Al2CH2 (No. 119) by PET-OMat-S (machine-learned potential) => enthalpy of formation 0.12 eV per atom
CrTiCN (Cm), -0.75% biaxial strain in the (001) plane by GGA-PBEsol => calculated band gap Eg 0.00 eV
GaLi4BSb2 (No. 166), at 6 GPa by GGA-PBEsol => calculated band gap Eg 0.00 eV
Cd2Cs2Cl3Br3 (No. 25) by HSE06@PBE => calculated band gap Eg 2.17 eV
SnZrBa2O6 (No. 123) by GGA-PBEsol => elastic tensor component C33 308.4 GPa, elastic tensor component C44 88.88 GPa, Poisson's ratio (Hill) 0.245, speed of sound (longitudinal, polycrystalline) 6.530 km/s, polycrystalline shear wave velocity 3.793 km/s, θD from elastic constants 515.9 K
ZnS (P63mc), +1.6% biaxial strain in the (11-20) plane by GGA-PBEsol => out-of-plane strain ε⊥ for the (11-20) orientation -1.197 %
Mn2PBr (No. 160) by rev-vdW-DF2 => average volume per atom 19.4 Å3/atom
ordered Sc0.5Al0.5N (No. 166) by MACE-MPA-0 (machine-learned potential) => average volume per atom 10.0 Å3/atom